First-principles data

We ran r2SCAN on HSE06 geometries on a complex of W at the Hf position and Sr at the Hf position in monoclinic HfO2 (charge +1, spin 1/2, about C1 symmetry, nucleus: Sr with 7 O at 2.33 to 2.47 Å, part of the defect, 2.37 Å from the atom with the most spin) (remark: this charge is never the stable one; the isotropic part lacks core polarization) and found that its isotropic ⁸⁷Sr hyperfine coupling a is -21.4 MHz and its axial ⁸⁷Sr hyperfine coupling b (A∥ = a + 2b) is -5.48 MHz.
We ran HSE06 on a complex of W at the Hf position and Sr at the Hf position in HfZrO4 (Pc) (polar orthorhombic phase, Hf and Zr in alternate (001) planes, charge +1, spin 1/2, about C1 symmetry, nucleus: Sr with 8 O at 2.31 to 3.04 Å, part of the defect, 2.32 Å from the atom with the most spin) (remark: this charge is never the stable one; the isotropic part lacks core polarization) and found that its isotropic ⁸⁷Sr hyperfine coupling a is -19.3 MHz and its axial ⁸⁷Sr hyperfine coupling b (A∥ = a + 2b) is -6.90 MHz.